DFT results

compound & symmetry & system & method & remark & result \\
\hline
tetragonal YTe$_2$ & P4/nmm, #129 & - & r²SCAN+rVV10 & - & percent change of axes for 1 percent of volume (a) 0.33; percent change of axes for 1 percent of volume (c) 0.35 \\
orthorhombic PbSn$_3$Te$_4$ & Cmmm, #65 & n-type carriers & r²SCAN + spin-orbit coupling & The undoped crystal's own electrons and holes change the coefficient by 10 μV/K or more up to 10¹⁹ per cm³ at 300 K, up to 10¹⁹ at 600 K and up to 10²⁰ at 900 K, and the second set's often at heavier doping and lower temperature too. Those values, of which some even have their sign reversed, hang on the gap, and on giving electrons and holes the same relaxation time. r2SCAN usually makes a gap too narrow. HSE06 gives these bands a gap of 0.05 eV & Seebeck coefficient at 900 K (doping 1e+18 per cm³) 63 μV/K; Seebeck coefficient at 900 K (doping 1e+19 per cm³) 18 μV/K; Seebeck coefficient at 900 K (doping 1e+20 per cm³) -180 μV/K; Seebeck coefficient at 900 K (doping 1e+21 per cm³) -129 μV/K \\
monoclinic LaScGeO$_5$ & C2/c, #15 & hole carriers & HSE06 + spin-orbit coupling & - & Seebeck coefficient at 900 K (doping 1e+18 per cm³) 863 μV/K; Seebeck coefficient at 900 K (doping 1e+19 per cm³) 664 μV/K; Seebeck coefficient at 900 K (doping 1e+20 per cm³) 466 μV/K; Seebeck coefficient at 900 K (doping 1e+21 per cm³) 271 μV/K \\
rhombohedral YSF & R$\bar{3}$m, #166 & 600 K & r2SCAN meta-GGA & - & median free path (heat carriers) 12 nm; median speed (heat carriers) 2.9 km/s; median lifetime (heat carriers) 3.5 ps \\
YSbS3 & P21/m & at 600 K & r²SCAN+rVV10 & - & lattice thermal conductivity (a) 1.7 W/(m K); lattice thermal conductivity (b) 2.6 W/(m K); lattice thermal conductivity (c) 1.3 W/(m K) \\
orthorhombic K$_3$InP$_2$ & Ibam, #72 & - & r²SCAN+rVV10 & - & volume 30.8 Å³/atom \\
monoclinic Sr$_2$SmSbO$_6$ & P2$_1$/c, #14 & - & r2SCAN meta-GGA & - & highest phonon frequency 729 cm-1; mean phonon frequency 303 cm-1; Debye temperature of the mean phonon frequency 582 K; widest phonon gap 64 cm-1; zero point energy 56.4 meV/atom; isochoric specific heat at 298 K 0.373 J/(g K) \\
monoclinic C$_{18}$H$_{12}$N$_6$O$_4$Zn & C2, #5 & - & r²SCAN+rVV10 & without LO-TO splitting & top optical phonon 3232 cm-1 \\
triclinic Sr$_3$Ga$_4$O$_9$ & P$\bar{1}$, #2 & - & r2SCAN meta-GGA & - & static permittivity 9.3 \\
trigonal SrPt$_2$O$_6$ & P$\bar{3}$1m, #162 & 600 K & r2SCAN meta-GGA & - & frequency below which heat is carried (50%) 62 cm-1; frequency below which heat is carried (90%) 188 cm-1 \\
Ca4HoO(BO3)3 & Cm & - & r2SCAN meta-GGA & - & largest Pockels coefficient 2.14 pm/V; largest n3r 11.4 pm/V; largest n3r over the permittivity along the field 1.08 pm/V \\
monoclinic Pt$_3$Si & C2/m, #12 & - & r²SCAN + spin-orbit coupling & The undoped crystal's own electrons and holes change the coefficient by 10 μV/K or more up to 10²¹ per cm³ at 300 K, up to 10²¹ at 600 K and up to 10²¹ at 900 K, and the second set's often at heavier doping and lower temperature too. Those values hang on the overlap, and on giving electrons and holes the same relaxation time & undoped carriers of each sign (300 K) 5.2e+20 per cm³; undoped carriers of each sign (600 K) 6.3e+20 per cm³; undoped carriers of each sign (900 K) 8.3e+20 per cm³ \\
trigonal Mg$_4$CdSe$_5$ & P3m1, #156 & - & r²SCAN+rVV10 & - & spontaneous polarisation 50.1 μC/cm²; switching barrier upper bound 57.6 meV/atom; polar well depth upper bound 55.6 meV/atom; ideal switching field upper bound 21.8 MV/cm; non-polar reference's energy above the crystal 55.6 meV/atom \\
cubic Mg$_6$GeO$_8$ & Fm$\bar{3}$m, #225 & - & r2SCAN meta-GGA & - & highest phonon frequency 721 cm-1; highest longitudinal phonon frequency at gamma 721 cm-1; mean phonon frequency 409 cm-1; Debye temperature of the mean phonon frequency 784 K; widest phonon gap 0 cm-1; zero point energy 76.0 meV/atom \\
monoclinic AlTaS$_4$ & P2/m, #10 & - & r²SCAN + spin-orbit coupling & The undoped crystal's own electrons and holes change the coefficient by 10 μV/K or more up to 10¹⁸ per cm³ at 300 K, up to 10²⁰ at 600 K and up to 10²⁰ at 900 K, and the second set's often at heavier doping and lower temperature too. Those values, of which some even have their sign reversed, hang on the gap, and on giving electrons and holes the same relaxation time. r2SCAN usually makes a gap too narrow. HSE06 gives these bands a gap of 0.55 eV & undoped conductivity over relaxation time (300 K) 0.071 ×10¹⁸ per Ω m s; undoped conductivity over relaxation time (600 K) 1.4 ×10¹⁸ per Ω m s; undoped conductivity over relaxation time (900 K) 4.9 ×10¹⁸ per Ω m s \\
WNiP & P-62m & - & r2SCAN meta-GGA & - & electron phonon coupling lambda 0.92; three lowest branches share of lambda 25 %; superconducting temperature 11 K; superconducting temperature anisotropic 12 K; superconducting temperature by McMillan's formula 11 K; superconducting temperature by Allen and Dynes formula 12 K \\